Computed values

Pb₂TiZrO₆ (I4mm) was studied in DFT-r2SCAN (remark: doubtful: it includes the strain energy of another functional's geometry), where its E_f equals -2.68 eV per atom.